Calculated properties

formula, symmetry, system, functional, remark, result
"(010) surface of fluorinated β-Ga2O3, 11.6 F atoms/nm²", -, "ligand transfer F* + SiCl(CH3)3 → Cl* + SiF(CH3)3, which hands Cl to a top Ga atom (originally bonded to 3 F and 2 O), surface area of 1.37 nm² per cell", HSE06-D3(BJ)//r²SCAN+rVV10, "r2SCAN+rVV10 missed its lab check on barriers; a more strongly bound state lies off this path; the surface is metastable, as it has a lower form", "Ea,overall (largest rise from any state to a later one, incl. desorption) 0.84 eV"
CoSi2 (cobalt silicide), "Fm-3m, no. 225", "free-standing 1.24 nm thick (100) film, 9 atomic layers, Si-terminated on both sides, ordered O adlayer of 7.1 atoms/nm² on the top surface", r2SCAN, "magnetic here, unlike the bulk, perhaps spuriously", "relaxed interlayer spacing d_1,2 (layers numbered from the top) 1.162 Å; relaxed interlayer spacing d_2,3 (layers numbered from the top) 1.476 Å; relaxed interlayer spacing d_3,4 (layers numbered from the top) 1.284 Å"
a-In-Zn-O (cation ratio In:Zn = 1:1), -, "O atom (bonded to 4 In; 3.56 Å from the defect) at an O vacancy (charge +2; the missing O was bonded to 2 In and 2 Zn; nearest metals Zn at 2.1 Å, In at 2.3 Å, Zn at 2.5 Å, In at 3.0 Å and In at 3.6 Å)", r2SCAN, such values missed their lab check; a learned potential made the glass; includes a lasting rearrangement of the glass, C_Q(¹⁷O) 2.25 MHz; electric-field-gradient (EFG) asymmetry η 0.69
monoclinic P21/c ZrO2 co-doped with Sc (6.25%) and W (3.12%) on the cation sublattice, -, "zero external stress, random alloy modelled by one Zr29Sc2WO64 SQS", r²SCAN+rVV10, -, theoretical density 5.877 g/cm³; effective polar phonon wavenumber 347 cm^-1
amorphous In-Ga-Zn oxide (In:Ga:Zn = 5:1:3), -, "O atom (bonded to 4 In and 1 Zn; 3.16 Å from the defect) at an O vacancy holding two H (charge +2; as one H on metal and a hydroxyl; the missing O was bonded to 2 In and 2 Zn; nearest metals In at 1.9 Å, Zn at 2.1 Å, Zn at 2.2 Å, In at 2.6 Å and Zn at 3.7 Å)", HSE06 on r²SCAN geometries, such values missed their lab check; a learned potential made the glass, C_Q(¹⁷O) -2.07 MHz
"dissociative electron ionisation of an isolated WOCl4(OH2) molecule into WOCl3(OH2)⁺, atomic chlorine and 2 outgoing electrons", -, -, CCSD(T)//ωB97X-D3(BJ), not checked against measurements; some of this molecule's thresholds have a large triples correction, thermodynamic threshold energy at 0 K 10.53 eV
the reaction SiHCl3* → SiHCl2* + Cl* on Si-terminated tetragonal WSi2(112) precovered with 6.4 Br per nm², -, 1.24 nm² cell, optB88-vdW//rev-vdW-DF2, "the same calculation in rev-vdW-DF2 missed its lab check on clean surfaces' barriers; the layer has a lower arrangement that the search missed; the barrier may be too high, as the path starts above the reactants' lowest state; the surface itself rearranges; the layer rearranges into a higher form than its reference, and a lower one may exist", "transition-state energy referenced to the vapor-phase reactant 1.55 eV; transition-state energy relative to that on the clean surface, both referenced to the gas phase 1.49 eV"
AlF* + H* → HF* + Al* on Ni2Al3(10-11) (Al termination), -, -, harmonic transition-state theory on RPBE//rev-vdW-DF2, "a lower path, on which other bonds change too, may exist", "log10 k_fwd (s⁻¹ per site, unit coverages) at 200 °C -16.3; log10 k_fwd (s⁻¹ per site, unit coverages) at 300 °C -11.3; log10 k_fwd (s⁻¹ per site, unit coverages) at 400 °C -7.7; log10 of the backward rate constant in site⁻¹ s⁻¹ at 300 °C and unit coverages 6.7"
HCOOH adsorbed on the Rh (100) facet, -, -, RPBE//rev-vdW-DF2, the same calculation in rev-vdW-DF2 missed its lab check, "binding energy to the surface (negative if bound) -0.17 eV; formation energy relative to H2O(g), CH4(g) and H2(g) 1.97 eV"
NO on the bare In0.5Ga0.5As(110) surface, -, "intact molecule, surface coverage 0.69 nm^-2", ωB97M-V//r²SCAN+rVV10, the same calculation in r2SCAN+rVV10 missed its lab check; the alloy is an ordered stand-in; a bond of the surface opens, ΔE_ads (negative means binding) -0.22 eV
a-InGaZnO (In:Ga:Zn = 1:1:4), -, "O atom (bonded to 1 In, 1 Ga and 2 Zn; 3.49 Å from the defect) at interstitial H (charge +1; as a hydroxyl; nearest metals Zn at 2.4 Å, Zn at 2.4 Å, Zn at 2.4 Å, Zn at 2.6 Å and In at 2.7 Å)", r2SCAN, such values missed their lab check; a learned potential made the glass; includes a lasting rearrangement of the glass, C_Q(¹⁷O) 1.19 MHz; electric-field-gradient (EFG) asymmetry η 0.78
gas-phase reaction HfCpCl3 + HOSiH2OSiH2OH → Hf(OSiH2OSiH2OH)CpCl2 + HCl, -, second reactant: a molecular model of a pair of neighbouring silanols; surface modeled: silica, ωB97X-D3(BJ), "the new group bends back onto the metal, which a surface may not allow", "Hf-O distance (new bond, first product) 1.97 Å; Mayer bond order of the new Hf-O bond in the first product 0.94; Hirshfeld charge of Hf in the first product 0.62 e"
gas-phase abstraction Ni(EtCp)2 + CH3 → Ni(cyclo[C(CH2CH2)CHCHCHCH])(EtCp) + CH4, -, -, ωB97M-V//ωB97X-D3(BJ), this method missed its lab check on activation energies; spin-contaminated, enthalpy of the doublet transition state relative to the separated reactants at 298 K 53.2 kJ/mol
Al-for-Ni substitution at the coincidence interface of Ta-terminated TaN(0001) (WC structure type) on Pnma NiSi(010), -, "one impurity atom per 1.42 nm², near-coincidence match of 5:19 surface cells, in-plane rotation 7.4°, misfit accommodated by straining TaN 3.5% and -3%", PBEsol, "the same calculation in r2SCAN missed its lab check; an idealized interface, with no sites tried inside the TaN; the conductor would break within itself first", "Rice-Wang change in cleavage work per impurity atom (negative when embrittling), impurity left on the TaN side of the cleaved interface 0.51 eV"
bare rutile TiO2(110), -, "ordered monolayer of the thiol C10H5F17S (R-SH → RS* + H*, R = 1H,1H,2H,2H-perfluorodecyl, H* on a surface anion), 2.61 × 10¹⁴ molecules/cm², 1 per cell", optB88-vdW on rev-vdW-DF2 geometries, this kind of calculation missed its lab check; sensitive to the slab's thickness; such changes were mostly too negative, "work function change upon coating (vacuum level shift, no band bending) 0.23 eV"
gas-phase ligand-exchange reaction Ti(C2H5)Cl3 + Zn(C2H5)2 → Ti(C2H5)2Cl2 + Zn(C2H5)Cl, -, -, r²SCAN-D4//ωB97X-D3(BJ), not checked against measurements, ΔrH(298 K) 13.8 kJ/mol
"Ir(100) slab, initially bare, with I surface coverage of 13.6 atoms per square nanometre", -, "reaction HI(g) → I(surface) + 1/2 H2(g), surface area of 1.18 nm² per cell", rev-vdW-DF2//r²SCAN+rVV10, "r2SCAN+rVV10 missed its lab check; a rebuilt layer, which a real surface needn't reach", "avg. reaction energy, zero to current coverage -1.08 eV"
C-type Sc2O3, -, "complex of a vacant Sc site and N at the O position, lowest formation energy configuration for each q", HSE06, not checked against measurements, "min eig(Pij), elastic dipole tensor, q = +4, EF − E_VBM = 0 (positive for expansion) 7.0 eV; middle of the three eigenvalues of the elastic dipole P, charge state q = +4, Fermi level pinned at the VBM, P > 0 for expansion 13.6 eV; P_max(q = +4, EF = E_VBM), largest eigenvalue of the elastic dipole tensor (positive = expansion) 19.9 eV"
pristine Ru(0001) slab, -, "band of the symmetric C-H stretch of CH2 bonded to C and three Ru (one mode per cell) at the reacting site before the step ZnEt* → Zn* + Et* (earlier: ZnEt2 dissociates at its bond to Et), in-plane cell area of 1.0 nm²", PBEsol, not checked against measurements, "infrared intensity I⊥ (per cell, field perpendicular to the surface plane) 1.5 km/mol"
a-In-Zn-O (cation ratio In:Zn = 2:1), -, "In atom (with a share of the trapped electrons; neighbours O at 2.14, 2.21, 2.22 and 2.32 Å; nearest metal In at 2.97 Å; 3.24 Å from the defect) at interstitial H (charge -1; as a hydroxyl; nearest metals Zn at 2.5 Å, Zn at 2.6 Å, In at 2.7 Å, In at 2.8 Å and In at 2.9 Å)", r2SCAN, "not checked against measurements; a learned potential made the glass; metals trap two of the electrons, and in HSE06 such forms are almost never as stable as charge +1; includes a lasting rearrangement of the glass; without the cell's charged background, about 0.2 eV higher per unit of positive charge; with the core hole its sign may differ", "In 1s binding energy shift in the initial-state approximation, relative to the In mean in the pristine film 0.48 eV; change in the atom's initial-state In 1s binding energy on introducing the defect 0.39 eV"
amorphous In-Ga oxide (In:Ga = 1:5), -, "O atom (bonded to 1 In and 2 Ga; 2.82 Å from the defect) at an O vacancy (charge +2; the missing O was bonded to 1 In and 2 Ga; nearest metals Ga at 2.5 Å, In at 2.7 Å, In at 3.4 Å, Ga at 3.6 Å and Ga at 3.7 Å)", LAK on r²SCAN geometries, such values missed their lab check; a learned potential made the glass; includes a lasting rearrangement of the glass, C_Q(¹⁷O) 4.85 MHz
HfSi2 (hafnium silicide), "Cmcm, no. 63", "free-standing 1.3 nm diameter [100] nanowire, wire stoichiometry Hf10Si20, 30 atoms in the 1D unit cell", PBEsol + non-self-consistent spin-orbit coupling on rescaled r²SCAN geometries, partly reconstructed from the ideal cut, N(EF) 0.491 states/(eV atom)
Si, -, "complex of an interstitial Li atom and a substitutional Zn atom, charge 0, spin 1/2, about C1 symmetry, nucleus: Si with 4 Si at 2.36 to 2.37 Å, 3.82 Å from the atom with the most spin", PBEsol on HSE06 geometries, probably depends on the cell's size, net spin within the atom's Voronoi cell 0.025 electrons
MoBr4 on Mo(110) with 10.7 preadsorbed O atoms per nm², -, in-plane cell area 1.12 nm², rev-vdW-DF2, "this method missed its lab check on clean surfaces; a bond is so stretched that an adsorbate may be little more than its pieces; the layer rearranges into a higher form than its reference, and a lower one may exist; it may split as it lands; an adsorbed state may be short-lived; the layer has a lower arrangement that the search missed", adsorption energy penalty vs. the clean surface (positive = weaker binding) 3.23 eV